Compound & Case & Theory & Remark & Migration barrier in the easiest direction minus the bulk's, plus the segregation energy [eV] \\
\hline
diffusion of the Si self-interstitial along the coincidence interface of tetragonal MoSi2(110) with N-terminated TiN(111) & 4:9 supercell match, relative rotation 0.1°, with the strain (0.9% and 0.6%) applied to TiN & r2SCAN & this method missed its lab check; an idealized interface & -4.86 \\